First-principles data

Task: estimate the BLYP result for In$_3$Au$_6$BiSb$_2$ (space group Cm, #8) (remark: doubtful: it includes the strain energy of another functional's geometry).
Answer: ΔH$_{mix}$ relative to InAu$_2$Sb (R3m) and InAu$_2$Bi (R3m) 0.531 meV per atom